First-principles data

formula & space group & method & remark & result \\
\hline
Cr2Sn & P4/nmm & r2SCAN+rVV10 & - & atomic volume 18 Å^3/atom \\
Lu4Co4Tl3Ga & Pmm2 & GGA-PBEsol & - & calculated bandgap energy 0.0 eV \\
LiNbVMoB6 & Pnma & r²SCAN & - & atomic volume 9 Å^3/atom \\
Ba2NiPdO5 & C2/m & r2SCAN+U & - & calculated lowest direct bandgap 1.23 eV \\
Ag2Th2N2TeSe(103) & P4mm & r²SCAN & may be polar & surface energy 0.8 J m⁻² \\
PtGaTaTe5 & C2/m & r2SCAN+rVV10 & - & enthalpy of formation -0.4 eV per atom \\
CuSi2O5 & P2/m & r2SCAN+U+rVV10 & - & ρ 3.63 g/cc; decomposition energy (negative if stable) 61 meV per atom \\
Ga2GeTe4 & C2 & r2SCAN+rVV10 & - & atomic volume 32 Å^3/atom \\
Mo5Si2 & C2 & r²SCAN & - & atomic volume 15 Å^3/atom \\
YCoHfN3 & C2/m & r²SCAN & the magnetic order is undecided & net magnetic moment μ 0.2 μ_B/atom \\
CeCrCoB6 & Imm2 & r²SCAN & - & enthalpy of formation -0.5 eV per atom \\
TaNbOs8 & C2 & r²SCAN & - & B_0 363 GPa \\
Mn2Si3O8 & P-4 & r²SCAN & - & calculated bandgap energy 0.9 eV \\
PtTi2O6 & P-31m & r²SCAN & - & ρ 6.95 g/cc; decomposition energy (negative if stable) 100 meV per atom; atomization energy per atom 5.89 eV per atom \\
Pb3ZrO5 & Pmma & r2SCAN+rVV10 & - & ρ 8.53 g/cc; decomposition energy (negative if stable) 56 meV per atom; atomization energy per atom 5.34 eV per atom \\
Sr2TaP2 & Pmc21 & r²SCAN & - & net magnetic moment μ 0.0 μ_B/atom \\